Calculated properties

reaction CuO(iPr-amd)* → Cu(iPr-amd)* + O* on Cu(111), iPr-amd: N,N'-diisopropylacetamidinate
functional: rev-vdW-DF2
remark: the saddle has no imaginary mode on a rigid slab
Cu-O bond length in the transition state (breaking bond): 2.56 Å
q$_{Bader}$(ads) at the TS: -0.95 e
zero-point energy contribution to the forward activation barrier: -0.03 eV

reaction Cu(acac)2* → Cu(acac)* + acac* on Al-terminated θ-CuAl2(001) precovered with 15.9 Al per nm², 1.83 nm² cell, acac: acetylacetonate
functional: rev-vdW-DF2
remark: the saddle is mainly another motion than the bond's breaking
Cu-O bond length in the transition state (breaking bond): 2.06 Å
modulus of the imaginary harmonic frequency of the transition structure on a rigid slab: 6 cm^-1
q$_{Bader}$(ads) at the TS: -2.67 e
zero-point energy contribution to the forward activation barrier: -0.01 eV